First-principles data

Within PBEsol ΔSCF on r2SCAN+rVV10 geometries, a C atom (in C7H9MgO3; bonded to H and 2 C; C-C 1.37 to 1.50 Å) of the adsorbed product of the step O-Mg(EtCp)* + O3 → O-Mg(EtCpO3)* (earlier: Mg(EtCp)2 binds at O-H and loses EtCp as EtCpH) on silanol-terminated SiO2 (α-cristobalite, (101) face) with 4.9 single ≡Si–OH sites per nm² (coverage 0.61 per nm²) (remark: not checked against measurements; the product may have lower forms) is found to have a core-level C 1s binding-energy shift (relative to C bonded to H, 2 C and Mg in gaseous Mg(EtCp)2, C-C 1.42 Å, C-Mg 2.32 Å) of -0.64 eV.
Within PBEsol, the band of the Si-H stretch of SiH bonded to three Mo (one mode per cell) at the reacting site before the step Cl* + SiH3* → SiH3Cl (earlier: SiH3Cl dissociates at its bond to Cl) on bare Mo(110) (1.1 nm² cell) (remark: not checked against measurements) is found to have an IR intensity per cell from the dynamic dipole normal to the surface of 27 km/mol.